We ran ωB97X-D3(BJ) on the gas-phase ligand exchange Ti(N(CH3)2)4 + AlI3 → Ti(N(CH3)2)3I + Al(N(CH3)2)I2 and found that its distance between the Ti and N atoms of the reacting bond in the first reactant is 1.90 Å, its Mayer bond order of the reacting Ti-N bond in the first reactant is 0.96, its q_Hirshfeld(Ti) in the first reactant is 0.51 e, its Al–I bond length (reacting bond, second reactant) is 2.43 Å, its Mayer bond order of the reacting Al-I bond in the second reactant is 1.29 and its Al Hirshfeld charge (reactant 2) is 0.35 e. We ran B3LYP-D4/C-PCM on the second transition state in the aqueous cleavage of the Ti-N bond of Ti(OOH)(OH)2-NHTi(OH)3 (a cluster model of titanium nitride in peroxide) by H2O2 (keeping its O-O bond) (3 further explicit waters, etchant at 1 mol/L, a path on which the metal first binds the new group; at this point: H transfer) and found that its Ti-N bond distance (bond to the leaving group) is 2.061 Å and its imag. freq. (abs. value) is 600 cm^-1. When the fourth transition state in the aqueous cleavage of the Ti-N bond of Ti(NH2)3-NHTi(NH2)3 (a cluster model of a nitrogen-rich nitride of Ti) by HO2⁻ (keeping its O-O bond) (3 further explicit waters, etchant at 1 mol/L, a path on which the metal first binds the new group; at this point: Ti-N breaks) is calculated with B3LYP-D4/C-PCM, the Ti-N bond distance (bond to the leaving group) is 3.411 Å and the imag. freq. (abs. value) is 61 cm^-1. We ran ωB97X-D3(BJ) on the product complex of the gas-phase ligand exchange Ti(N(CH3)2)2Cl2 + AlCl3 → Ti(N(CH3)2)Cl3 + Al(N(CH3)2)Cl2 (2S+1 = 1) and found that its Ti–N distance (bond broken in the reaction) is 2.09 Å, its Mayer bond index of the Ti-N bond that the reaction cleaves is 0.62, its Al–Cl distance (bond broken in the reaction) is 2.17 Å, its Mayer bond index of the Al-Cl bond that the reaction cleaves is 0.84, its Ti–Cl distance (bond formed in the reaction) is 2.65 Å and its Ti-Cl MBO (bond formed on reaction) is 0.47. We ran ωB97X-D3(BJ) on the product complex of the gas-phase ligand exchange Ti(N(CH3)2)2Cl2 + SiH2Cl2 → Ti(N(CH3)2)Cl3 + SiH2ClN(CH3)2 (singlet) and found that its Ti–N distance (bond broken in the reaction) is 2.45 Å, its Mayer bond index of the Ti-N bond that the reaction cleaves is 0.27, its Si–Cl distance (bond broken in the reaction) is 3.65 Å, its Mayer bond index of the Si-Cl bond that the reaction cleaves is 0.00, its Ti–Cl distance (bond formed in the reaction) is 2.23 Å and its Ti-Cl MBO (bond formed on reaction) is 1.04.